Simulation summary

| Crystal | Symmetry | Functional | Calculated band gap E_g [eV] |
|---|---|---|---|
| TiGeO4 | I41md | HSE06 | 3.2 |